DFT results

| Crystal | Symmetry | Functional | Remark | Result |
|---|---|---|---|---|
| CaHf(PO4)2 | Pnma | r2SCAN | - | hole mass (along b) 1.4 m_e; hole mass (along a) 5.8 m_e; hole mass (along c) 18 m_e |
| AgFeZn | #129 | r2SCAN | - | nearest neighbours (Fe–Fe) 2.43 Å; nearest neighbours (Fe–Zn) 2.58 Å; nearest neighbours (Ag–Zn) 2.72 Å |
| F9Rb5Th | #36 | r2SCAN | - | volume 20.0 Å³/atom |
| CsPdH | Cmcm | HSE06 | - | calculated least direct gap 2.21 eV; calculated band gap with spin-orbit coupling 2.14 eV |
| NaMgPSO3·9H2O | P21 | r2SCAN+rVV10 shifted to the HSE06 gap | - | onset of direct absorption at 1 per μm 5.89 eV; calculated onset above band gap 0.22 eV; onset of direct absorption at 10 per μm 7.20 eV; direct absorption at 589 nm 0.00 per μm; efficiency of an ideal solar cell 0.5 μm thick by direct absorption 0.0 % |
| AuGa2RhSr | #129 | r2SCAN | - | calculated band gap 0.00 eV |
| H4PbSe | #63 | HSE06 | - | calculated band gap 2.75 eV |
| F7Fr3U | #8 | r2SCAN+U | - | electron density of states mass 22 m_e; effective density of conduction states at 300 K 2.6e+21 per cm³; distance to the next conduction band of its spin 0.14 eV; distance to the conduction bottom of the other spin 0.69 eV; hole density of states mass 24 m_e; effective density of valence states at 300 K 3e+21 per cm³ |
| I4KMnRb | #11 | r2SCAN+U+rVV10 | - | nearest neighbours (Mn–I) 2.70 Å; nearest neighbours (K–I) 3.51 Å; nearest neighbours (Rb–I) 3.61 Å |
| Ga3Pd2Sr3 | #63 | r2SCAN | - | interband ε2 (0.5 eV) 91; interband ε2 (0.75 eV) 54; interband ε2 (1 eV) 35; interband ε2 (1.25 eV) 24; interband ε2 (1.5 eV) 18; interband ε2 (2 eV) 12 |
| Li2RuBr6 | P-31m | r2SCAN+rVV10 | - | electrons per atom (filled shells, Ru 4d) 6.5; band centre from the valence band top (filled shells, Ru 4d) -3.23 eV; electrons per atom (filled shells, Br 4p) 5.4; band centre from the valence band top (filled shells, Br 4p) -2.46 eV |
| MnPt2Se6 | #12 | r2SCAN+rVV10 | - | mean electron mass 0.80 m_e |
| LuNi4Sc | #216 | r2SCAN | - | colour CIELAB (L*) 84; colour CIELAB (a*) 5; colour CIELAB (b*) 6; colour CIELAB (C*) 7 |
| Cu2LiP2Y | #164 | r2SCAN | - | highest NQR line (Cu) 9.62 MHz; field gradient Vzz (P) -0.17 ×10²¹ V/m²; field gradient's asymmetry (P) 0.00 |
| AgAl4Sr | #63 | r2SCAN | - | resistivity times mean free path along worst axis 32.4 ×10⁻¹⁶ Ω m² |
| Pd12SnSb3 | P4/mmm | r2SCAN | - | absorption of a small sphere in water (400 to 700 nm) 14 μm²/μm³; absorption of a small sphere in water (700 to 1350 nm) 3.5 μm²/μm³ |
| LaPdRhSn2 | #129 | r2SCAN | - | interband ε2 (0.5 eV) 57; interband ε2 (0.75 eV) 38; interband ε2 (1 eV) 24; interband ε2 (1.25 eV) 21; interband ε2 (1.5 eV) 21; interband ε2 (2 eV) 16 |
| C2PtRb2 | #164 | r2SCAN | - | bulk modulus 40 GPa |
| TlCd2PaO6 | R3 | r2SCAN shifted to the HSE06 gap | - | refractive index at long wavelengths 2.13; electronic permittivity 4.56; refractive index at 589 nm 2.20; birefringence at long wavelengths 0.035; birefringence at 589 nm 0.038; Abbe number 22 |
| Fe2NiPd6 | #69 | r2SCAN | - | shear modulus 64.4 GPa; Young's modulus 173 GPa; Poisson ratio 0.34; density 10.7 g/cm³; hydrostatic bulk modulus 181 GPa; universal anisotropy index 1.0 |
| La2Ir4GaGe3 | P-4m2 | r2SCAN | metallic, and in good metals electrons carry most of the heat | bulk over shear modulus 3.29; longitudinal sound speed 4.35 km/s; transverse sound speed 2.02 km/s; mean sound speed 2.28 km/s; Debye temperature 255 K; minimum lattice thermal conductivity 0.66 W/(m K) |
| SrPdIn | Pnma | r2SCAN | - | elastic constant (C11) 82.6 GPa; elastic constant (C12) 43.2 GPa; elastic constant (C13) 39.9 GPa; elastic constant (C22) 80.6 GPa; elastic constant (C23) 52.9 GPa; elastic constant (C33) 86.5 GPa |
| Ge2NSc2V2 | #139 | r2SCAN | - | field gradient Vzz (N) 0.89 ×10²¹ V/m²; field gradient's asymmetry (N) 0.22; quadrupole coupling size (N) 0.440 MHz; highest NQR line (N) 0.353 MHz |
| AgHf4S8 | #216 | r2SCAN | - | states at the Fermi level 0.29 per eV per atom |